Task: estimate the rev-vdW-DF2 result for the band of the umbrella of CH3 bonded to Si (3 modes per cell) at the reacting site after the step O-H* + SiMe3(NMe2) → O-SiMe3* + HNMe2 on dried a-SiO$_{2}$ with strained, exposed Si and 1.4 × 10¹⁴ free OH groups per cm² (supercell cross-section 1.5 nm²) (remark: such values missed their lab check in r2SCAN+rVV10; one small patch, and a learned potential made the glass; the product may have lower forms).
Answer: intensity-weighted harmonic frequency ΣI_iω_i/ΣI_i 1240 1/cm

Q: What does RPBE at r²SCAN's lattice give for N on Si's site next to interstitial Ni in diamond cubic Si in Fd-3m (charge +1, Cs symmetry, local vibrational mode: the only one found about its light atoms) (remark: the structure may be metastable in r2SCAN; further local modes may be missing)?
A: The harmonic mode frequency ω (64-site supercell, Brillouin zone sampled at one point) is 605 1/cm.

Q: What does rev-vdW-DF2 give for the band of the rock of CH2 bonded to C and S (mixed with the rock of CH3 bonded to C; one mode per cell) at the reacting site after the step OH* + EtSH → SEt* + H2O on hydroxylated monoclinic HfO2(-111), with 2.3 terminal OH and 2.3 bridging OH per nm² (1.3 nm² cell) (remark: such values missed their lab check in r2SCAN+rVV10; the product may have lower forms)?
A: The harmonic normal-mode frequency is 743 1/cm.